DFT results

Formula  System  Theory  Remark  Result
O3 on F-terminated monoclinic HfO2(-111), 18.3 F per nm²  molecular adsorption, coverage 0.76 nm⁻²  RPBE-D3//r²SCAN+rVV10  not checked against measurements; the surface is metastable, as it has a lower form  energy of adsorption, negative when adsorption is favorable -0.03 eV
SiCl4 on α-SiO2(0001) (quartz) with 9.7 F/nm²  molecular adsorption, coverage 0.70 nm⁻²  RPA+rSE@PBEsol//r²SCAN+rVV10  not checked against measurements  energy of adsorption, negative when adsorption is favorable -0.26 eV
W(NtBu)2(NMe2)2 adsorbed on Si(111), with one CH3 on each top Si atom  molecular adsorption, coverage 0.65 nm⁻²  RPBE-D3//r²SCAN+rVV10  not checked against measurements  energy of adsorption, negative when adsorption is favorable -0.63 eV
Mo(CO)6 adsorbed on amorphous Si3N4 (NH2: 4.3 nm⁻², NH: 4.3 nm⁻²)  molecular adsorption, coverage 0.86 nm⁻²  CCSD(T)-corrected RPA+rSE//r²SCAN+rVV10  not checked against measurements; the cluster correction is less sure than usual; one small patch, and a learned potential made the glass; the surface is metastable, as it has a lower form; at best metastable, as a reacted form is lower in r2SCAN+rVV10  energy of adsorption, negative when adsorption is favorable -0.48 eV
Ti(OMe)4 adsorbed on amorphous Al2O3 with 7.2 OH per nm²  coverage 0.90 per nm², intact  RPBE-D3//r²SCAN+rVV10  not checked against measurements; one small patch, and a learned potential made the glass; counts from the monomer, though the vapour can be largely dimers; the surface is metastable, as it has a lower form  energy of adsorption, negative when adsorption is favorable -1.74 eV
Cu(111) with adsorbed ZnI2  -  RPBE//rev-vdW-DF2  the same calculation in rev-vdW-DF2 missed its lab check; an adsorbate has partly split; close to its periodic image, so may depend on the cell's size; some starts fell apart, so it may be short-lived  Ead (negative = bound) -0.52 eV; ΔEf (vs. Zn(s), HI(g), H2(g)) -2.10 eV
HfBr4 adsorbed on bare Ru(0001)  coverage 0.99 per nm², intact  r²SCAN+rVV10  this method missed its lab check  energy of adsorption, negative when adsorption is favorable -3.73 eV
O2 on 1 ML OH-capped 4H-SiC(0001) (one OH atop each top Si)  molecular adsorption, coverage 1.02 nm⁻²  rev-vdW-DF2//r²SCAN+rVV10  not checked against measurements; an idealized termination  energy of adsorption, negative when adsorption is favorable -0.09 eV